formula, space group, method, result, measured
CdAl2S4, P-42c, DFT-r2SCAN, ρ_calc 3.06 g/cm³; cohesive energy (E_coh) 4.00 eV per atom, "CdAl2S4 (thiogallate, I-4): density = 3.06 g/cm³"
MnRh6B3, P63mc, DFT-r2SCAN, ρ_calc 10.00 g/cm³; signed distance to the hull of all other phases (positive above) 33 meV/atom; cohesive energy (E_coh) 5.80 eV per atom; DOS at the Fermi level 0.74 per eV per atom, -
orthorhombic MnCo2As, Cmcm, DFT-r2SCAN, ρ_calc 7.78 g/cm³; signed distance to the hull of all other phases (positive above) 44 meV/atom; cohesive energy (E_coh) 4.09 eV per atom; DOS at the Fermi level 0.59 per eV per atom, -
monoclinic Ag2ZrSe3, C2/m, DFT-r2SCAN, ρ_calc 6.66 g/cm³; signed distance to the hull of all other phases (positive above) 82 meV/atom; cohesive energy (E_coh) 3.94 eV per atom, -